## F_O in amorphous In-Ga-Zn-O (In:Ga:Zn = 1:2:1)
DD-PBE0 results
remark: a learned potential made the glass; not checked against measurements; some of its traps are shallow in r2SCAN, and may ionise in a larger cell
standard deviation over sites of the transition level (+1/-1): 0.23 eV

## 4H-SiC (P63mc) with a substitutional B concentration of 3.0×10²¹/cm³ (6.25% of Si lattice sites), r2SCAN cell dimensions of the dopant-free crystal, periodic neutral dopants, h site 4-fold coordinated by C, local point group 3m, spin-orbit effects excluded
TASK on r2SCAN geometries results
remark: the same calculation in HSE06 missed its lab check; another form is close in energy, and other methods may prefer it
computed change in the band gap (undoped host with as many holes in jellium): 0.078 eV
optical effective mass (undoped host with as many holes in jellium): 1.09 m_e
unscreened plasma energy (undoped host with as many holes in jellium): 1.96 eV

## molybdenum (110) surface with an ordered (2×1) oxygen adlayer in three-fold hollows at half-monolayer coverage, reaction SiMe3(NMe2) → C5H14NSi* + H* (by C-H scission, on the surface's metal atoms; SiMe3(NMe2) = (dimethylamino)trimethylsilane), 1.12 nm² of surface per supercell
RPBE//r2SCAN+rVV10 results
remark: not checked against measurements
reaction energy (from the separated reactants to the adsorbed products, with the surface annealed): 0.82 eV

## free-standing Hf0.5Zr0.5O2 slab (parent phase: polar orthorhombic Pca21, orientation: (011), cation layers: 8), polar axis c, Hf and Zr in alternate planes, at +1.5% biaxial strain, with 1 × (OH⁻ added on the positive face and H⁺ added on the negative face) per 39 Å² cell
r2SCAN+rVV10 results
remark: not checked against measurements
mean cation Bader charge in cation layer 1 (counted from the polarization's positive face): 2.62 e
mean cation Bader charge in cation layer 2 (counted from the polarization's positive face): 2.65 e
mean cation Bader charge in cation layer 3 (counted from the polarization's positive face): 2.67 e
mean cation Bader charge in cation layer 4 (counted from the polarization's positive face): 2.67 e
mean cation Bader charge in cation layer 5 (counted from the polarization's positive face): 2.67 e
mean cation Bader charge in cation layer 6 (counted from the polarization's positive face): 2.67 e